Simulation summary

| Crystal | Symmetry | System | Functional | Remark | Result |
|---|---|---|---|---|---|
| P2O5-SiO2 glass with an atomic ratio Si:P of 8:1 (model composition Si32P4O74) | - | one He atom, at the minimum-energy site of one simulation cell, centre 3.04 Å from the closest atom of the guest-free glass, closest contact He···O = 3.08 Å | r2SCAN on r2SCAN+rVV10 geometries | not checked against measurements; the glass is a bond-switching model | dissolution energy (referenced to the free gas, negative if favorable) -0.01 eV |
| non-crystalline InGaZnO4 | - | O atom (bonded to 1 In, 1 Ga and 2 Zn; 3.23 Å from the defect) at interstitial H (charge -1; as a hydroxyl; nearest metals Zn at 2.3 Å, In at 2.4 Å, Zn at 2.4 Å, Zn at 2.5 Å and Zn at 2.8 Å) | HSE06 on r2SCAN geometries | such values missed their lab check; a learned potential made the glass; it may ionize in a larger cell; metals trap two of the electrons, and in HSE06 such forms are almost never as stable as charge +1; includes a lasting rearrangement of the glass | ¹⁷O NMR quadrupolar coupling parameter C_Q 2.83 MHz |
| thermal atomic layer deposition of Ru on Ru(0001) from Ru(tmm)(CO)3 and N2O, with the metal precursor dosed first | - | doses: 10 Pa for 2 s then 100 Pa for 10 s, with 5 s purges, tmm: trimethylenemethane | a mean-field microkinetic model on rev-vdW-DF2 (worse than guessing on published processes) | this model missed its lab check; the model has no sink for the precursor's carbon, so any that stays limits growth; no sign that the precursor is stable; rests on which adsorbates are assumed to crowd each other; the precursor may go on decomposing, so the real window may end far lower; the film may be impure | ALD window upper limit (scan range 50–400 °C) 375 °C |
| a single Pt adatom on Ni(111) | - | - | transition-state theory on RPBE | the same calculation in r2SCAN+rVV10 missed its lab check on barriers; only a scale, as the barrier is under 3 kT | jump rate per path along the easiest diffusion direction at 100 °C 1.1e+11 s⁻¹; jump rate per path along the easiest diffusion direction at 250 °C 2.3e+11 s⁻¹; jump rate per path along the easiest diffusion direction at 400 °C 3.5e+11 s⁻¹ |
| D022 niobium trialuminide | I4/mmm, no. 139 | tetragonal D0_22-ordered, space group I4/mmm (No. 139) | r2SCAN with spin–orbit coupling | not checked against measurements | ballistic conductance per unit area across the (001) plane 0.0921 ×10¹⁵ S/m²; ballistic conductance per unit area across the (100) plane 0.0845 ×10¹⁵ S/m²; ballistic conductance per unit area across the (110) plane 0.0825 ×10¹⁵ S/m²; ballistic conductance per unit area across the (101) plane 0.0902 ×10¹⁵ S/m²; ballistic conductance per unit area across the (111) plane 0.0869 ×10¹⁵ S/m²; orientation-averaged ballistic conductance per unit area 0.0914 ×10¹⁵ S/m² |
| cubic copper | Fm-3m, no. 225 | unsupported (110) film with a thickness of 1.77 nm, made, thickness of 14 atomic planes | r2SCAN | not checked against measurements | per-atom excess energy E_exc vs. bulk (0 K) 0.145 eV/atom; excess energy normalized by the nominal surface area at 0 K 1.80 J m⁻² |
| cubic BLi2Pd3 | P4332, no. 212 | geometry optimized at the r²SCAN level | LAK | - | mean Fermi velocity v_F 3.69 ×10⁵ m/s |
| monoclinic hafnia | P21/c, no. 14 | substitutional tungsten impurity at the hafnium site (WHf), most favourable atomic arrangement for each defect charge | DD-r2SCAN | not checked against measurements | V_rel (q = 0) -2.4 Å3 |
| an adatom of O on free-standing monolayer 2H-MoSe2 | - | - | HSE06 | the same atoms are lower as another defect; not checked against measurements | binding energy of the free neutral atom to the sheet (positive if bound) 2.17 eV |
| H3PO4-aided reaction of SiF3-N(SiH3)2 (SiN cluster model) with liquid water to break the Si-N bond | - | 3 additional explicit H₂O, etchant at 1 mol L⁻¹, associative reaction path | ωB97M-V/SMD//B3LYP-D4 | this method missed its lab check | ΔG of the reactant complex vs. separated reactants (25 °C) 22.2 kJ mol⁻¹; free energy of the Si–O bond-forming transition state TS1 relative to the isolated reactants at 25 °C 38.1 kJ mol⁻¹; ΔG of the first intermediate (adduct) vs. separated reactants at 25 °C 17.7 kJ mol⁻¹; Gibbs energy ΔG of the 2nd intermediate (addition complex) relative to the infinitely separated reactants at 25 °C 32.6 kJ mol⁻¹; relative Gibbs energy of the third transition state (hydrogen transfer, 25 °C, separated reactants = 0) 40.0 kJ mol⁻¹; ΔG(INT3, adduct) vs. separated reactants at 25 °C 10.6 kJ mol⁻¹ |
| P21/m AuAl(010) with one adsorbed C atom per cell | - | 160 Å² surface cell, cell with β = 92° | PBEsol with spin–orbit coupling + Boltzmann transport | the same calculation in r2SCAN missed its lab check on pure metals; includes a change of the whole surface's reconstruction; a wider cell would probably scatter more | non-specularity 1 − p of electron scattering (0 if specular) 0.488; thickness-normalized surface resistivity contribution, Δρ·t per surface, thick film, current-direction average 10.23 μΩ cm nm; surface-scattering contribution to the resistivity–thickness product per surface, thick-film limit, current along [100] 12.69 μΩ cm nm; added resistivity times thickness per surface of a thick film (current perpendicular to [100]) 7.78 μΩ cm nm; diffuse surface scattering cross section per defect 42.5 Å²; Δ(ρt) relative to the clean surface, per defect per nm² 8.90 μΩ cm nm |
| rutile-type TiO2 with 1 substitutional Ba on the Ti sublattice and 2 interstitial H per 16-formula-unit cell | - | lowest-energy config. found, stress σ = 0, s.g. P1 | DD-PBE0 on r2SCAN+rVV10 geometries | not checked against measurements; the rutile cell is partly reconstructed; the rutile cell can't hold a distortion that may lower it | theoretical bandgap energy 3.47 eV |
| reaction MoHCp(CO)* → MoCp(CO)* + H* on Mo(110) | - | - | harmonic transition-state theory on RPBE//rev-vdW-DF2 | - | log10 k_f(200 °C) in s⁻¹ 6.3; log10 k_f(300 °C) in s⁻¹ 7.4; log10 k_f(400 °C) in s⁻¹ 8.2 |
| tBuNH2 adsorbed on α-cristobalite SiO2(101) with 4.9 single silanols per nm² | - | molecular adsorption, coverage 0.61 nm⁻² | r2SCAN+rVV10 | - | shortest H···N hydrogen-bond distance (surface O-H donor) 1.53 Å; largest Δd(C-N) on adsorption 0.016 Å |
| amorphous In-Ga-Zn oxide (In:Ga:Zn = 2:1:1) | - | O atom (bonded to 2 In, 1 Ga and 1 Zn; 2.97 Å from the defect) at an O vacancy holding one H (charge -1; as H on metal; the missing O was bonded to 3 In and 1 Zn; nearest metals Ga at 1.6 Å, In at 1.7 Å, In at 2.4 Å, Zn at 3.0 Å and In at 3.6 Å) | r2SCAN | not checked against measurements; a learned potential made the glass; metals trap two of the electrons, and in HSE06 such forms are almost never as stable as charge +1; without the cell's charged background, about 0.2 eV higher per unit of positive charge; with the core hole its sign may differ | initial-state O 1s core-level binding energy shift relative to the O average in the defect-free film 0.28 eV; defect-induced initial-state shift in the O 1s binding energy of the same atom -0.11 eV |
| gaseous SiMe(OEt) | - | name: ethoxo(methyl)silicon | binary-encounter-Bethe (BEB) theory on Hartree-Fock orbitals with an ωB97M-V threshold | not checked against measurements | Maxwellian-averaged ionization rate coefficient at an electron temperature of 2 eV 5.4e-16 m³/s; Maxwellian-averaged ionization rate coefficient at an electron temperature of 3 eV 3.4e-15 m³/s; Maxwellian-averaged ionization rate coefficient at an electron temperature of 5 eV 1.9e-14 m³/s; Maxwellian-averaged ionization rate coefficient at an electron temperature of 10 eV 9.3e-14 m³/s |
| gas-phase dissociation MnCp(NH2) → MnCp + NH2 | - | - | r2SCAN-D4//ωB97X-D3(BJ) | not checked against measurements | ΔE_diss(0 K) 3.08 eV |
| clean Si(001)-2x1, As top layer | - | reaction P (adatom) + As (top layer) → P (top layer) + As (adatom) (an adatom's exchange into the top layer), 2.36 nm² simulation cell | transition-state theory on rev-vdW-DF2//r2SCAN+rVV10 | not checked against measurements | log10 k (k in s⁻¹) at 400 °C 7.3; log10 k (k in s⁻¹) at 600 °C 8.6; log10 k (k in s⁻¹) at 800 °C 9.3; log10 k (k in s⁻¹) at 1000 °C 9.9 |
| the gas-phase dissociation MoCl3(NCMe) → MoCl2(NCMe) + Cl | - | NCMe: acetonitrile | B2GP-PLYP-D3(BJ)//ωB97X-D3(BJ) | not checked against measurements | ΔE_diss(0 K) 2.95 eV |
| Ti(OMe)4 adsorbed on bare Ir(111) | - | molecular adsorption, coverage 0.98 nm⁻² | vdW-DF2 | the same calculation in r2SCAN+rVV10 missed its lab check; counts from the monomer, though the vapour can be largely dimers | adsorption energy (negative if bound) -1.12 eV |
| clean, stepped (001) surface of silicon (2×1, SB steps, rebonded edge) | - | reaction PH3(g) → PH2* + H* (dissociative adsorption) at the two atoms of the upper terrace's last dimer (bare Si and bare Si), 4.73 nm² simulation cell | rev-vdW-DF2//r2SCAN+rVV10 | r2SCAN+rVV10 missed its lab check on barriers; a bare dimer is flat rather than buckled in some state; the steps were kept buckled, though a level form with spins is lower in some methods | E_a (relative to the adsorbed state) 0.77 eV; transition state energy with respect to the isolated reactants -0.34 eV |
| the aqueous cleavage of the Ga-O bond of Ga(OH)2(H2O)-OIn(OH)2(H2O) (a cluster model of an oxide of In, Ga, Zn or Sn, such as IGZO or ITO) by H3PO4 | - | 3 further explicit waters, etchant at 1 mol/L, a path on which the metal first binds the new group | LC-ωPBE-D3(BJ)/SMD//B3LYP-D4 | this method missed its lab check; the change with temperature is unreliable; the metal has fewer neighbors than in many solids, so may react far more easily than its film; the metal may hold too few waters; ωB97M-V's barriers on metals are below measured ones; forms with a further bridge, which can be much lower, were left out | log10(k_Eyring/s⁻¹) per bond at 80 °C with 1 mol/L etchant 5.4; log10(k_Eyring/s⁻¹) per bond at 160 °C with 1 mol/L etchant 6.7 |
| gas-phase dissociative electron attachment e⁻ + nPrCOOH → CH3CH2CH2CO2⁻ + H | - | parent molecule: butyric acid | r2SCAN-D4//ωB97X-D3(BJ) | not checked against measurements | thermodynamic threshold (T = 0 K) 1.30 eV |
| clean (110) surface of tungsten | - | reaction Mo(NtBu)2(NMe2)2 → Mo(NtBu)2(NMe2)* + NMe2* (Mo(NtBu)2(NMe2)2 = bis(tert-butylimido)bis(dimethylamido)molybdenum) at a full inhibitor layer of butylphosphonic acid (bound by BuPO3H2 → PC4H10O3* + ½ H2; 5.4 per nm²), less one molecule per cell,, lateral cell area 1.48 nm², under 10 Pa of gas | transition-state theory on optB88-vdW//r2SCAN+rVV10 | not checked against measurements; from a constrained structure, not a true saddle; its electronic state is in doubt; the inhibitors move aside, over an unknown barrier; the reference layer relaxed to a lower form; with estimated vibrations | log10[k(250 °C)/s⁻¹] for the adsorbed precursor state reacting -79.6 |